First-principles data

We ran r²SCAN on nickel aluminum silicide (Ni₉Al₂Si) in P4/mmm, no. 123 and found that its heat of formation is -0.43 eV/atom. We ran r²SCAN+rVV10 on lanthanum ruthenium selenide (La₂RuSe) in P4mm, no. 99 and found that its N(E_F) is 0.22 per eV per atom. When thallium scandium plutonium selenide (Tl₃Sc₂PuSe₆) in C2/m, no. 12 is calculated with r²SCAN+rVV10, the maximum local spin magnetic moment μ_spin within a sphere is 4.79 μ_B. We ran r²SCAN on MgPtCu2 in I-4m2 and found that its spectral reflectance R(λ) at 450 nm is 56 %, its spectral reflectance R(λ) at 550 nm is 63 %, its spectral reflectance R(λ) at 633 nm is 66 % and its spectral reflectance R(λ) at 650 nm is 66 %. We ran r²SCAN on the Eu-Pd compound Eu₃Pd₂ in R3̄, no. 148 and found that its stiffness matrix element C11 is 62.1 GPa, its stiffness matrix element C12 is 26.9 GPa, its stiffness matrix element C13 is 27.9 GPa, its stiffness matrix element C33 is 64.7 GPa, its stiffness matrix element C44 is 16.1 GPa and its stiffness matrix element C14 is -2.3 GPa. We ran r²SCAN on Sr2Ir2Al3 in C2/m and found that its average atomic basin volume of strontium from Bader analysis is 20.0 Å^3, its average atomic basin volume of iridium from Bader analysis is 37.8 Å^3 and its average atomic basin volume of aluminum from Bader analysis is 12.4 Å^3. We ran r²SCAN on Ba(PF6)F in P-1 and found that its pressure coefficient of the band gap dE_g/dP is 13.5 meV/GPa, its computed ∂E_g/∂(ln V) is -0.40 eV, its computed change in the smallest direct energy gap per unit volumetric strain is -0.40 eV and its bulk modulus B is 29.8 GPa. When AgRhS2 in P63/mmc is calculated with r²SCAN+SOC, the valence-band spin splitting is 0.00 meV, the valence-band spin-splitting constant is 0.00 eV Å, the magnitude of the conduction-band spin splitting is 0.00 meV and the conduction-band spin-splitting constant α is 0.00 eV Å. We ran r²SCAN+rVV10 on strontium indium gallium selenide (Sr₂InGaSe₅) in Cmc2₁, no. 36 and found that its V/N is 26.2 Å³/atom. We ran r²SCAN on N1 S2 Sc4 in Cmmm, no. 65 and found that its volume-normalised absorption cross-section of a small spherical particle in water over 400–700 nm is 28 μm²/μm³ and its volume-normalised absorption cross-section of a small spherical particle in water over 700–1350 nm is 8.3 μm²/μm³. We ran r²SCAN+U on chromium tantalum oxide (CrTaO₄) in P2/c, no. 13 and found that its total magnetic moment per atom is 0.00 μ_B/atom. When magnesium iron antimonide (MgFeSb) in P4/nmm, no. 129 is calculated with r²SCAN, the total magnetic moment per atom is 0.00 μ_B/atom. We ran r²SCAN on ScRh3Zn2 in P-3m1 and found that its hyperbolic bandwidth is 0.00 eV and its average interband ε₂ between 800 and 2500 nm is 30. We ran r²SCAN on the Pt-Cu-Al compound Pt₂Cu₅Al in Pbam, no. 55 and found that its Bader partial charge averaged over Pt sites is -1.29 e, its Bader partial charge averaged over Cu sites is 0.11 e and its Bader partial charge averaged over Al sites is 2.04 e. When the Au-Al-Bi compound Au₁₀Al₂Bi in Fmmm, no. 69 is calculated with r²SCAN, the number of 5d electrons per gold atom in filled states is 9.7, the barycentre of the filled part of the Au 5d band referenced to the Fermi energy is -4.68 eV, the number of 3p electrons per aluminum atom in filled states is 2.5, the barycentre of the filled part of the Al 3p band referenced to the Fermi energy is -4.74 eV, the number of 6s electrons per bismuth atom in filled states is 2.0 and the barycentre of the filled part of the Bi 6s band referenced to the Fermi energy is -11.16 eV. We ran r²SCAN+rVV10 shifted to the HSE06 gap on barium zinc sulfide (Ba₂ZnS₃) in Pnma, no. 62 and found that its long-wavelength limit of the optical refractive index n_∞ is 2.24, its ion-clamped dielectric constant is 5.03, its 589 nm refractive index is 2.34, its optical anisotropy Δn in the long-wavelength limit is 0.043, its refractive-index anisotropy at 589 nm is 0.052 and its Abbe number V_d is 17.